Calculated properties

At the r2SCAN and HSE06 level, double perovskite Ca₂MgIrO₆ shows a static permittivity of 16.7. According to r2SCAN+U and HSE06, BaMnFeF7 (space group P21/c) has a static permittivity of 10.7. According to r2SCAN+rVV10 and HSE06, monoclinic CrPSe₂S₂ (space group C2/m) has a static permittivity of 8.5. At the r2SCAN and r2SCAN+rVV10 level, hexagonal CsMgPO₄·6H₂O (remark: has imaginary modes) shows a static permittivity of 6.8. At the r2SCAN+U and PBEsol+U level, monoclinic Ba₅Mo₂O₁₀ (space group Cc) shows a static permittivity of 24.6. According to r2SCAN and r2SCAN+rVV10, Sr3Si2P4 (space group C2/c) has a static permittivity of 14.1. At the r2SCAN+U and HSE06 level, triclinic V₂Si₂O₇ (space group P-1) shows a static permittivity of 9.4. According to r2SCAN and HSE06, monoclinic Ba₂RuO₂Se₂ (space group C2/m) has a static permittivity of 16.6.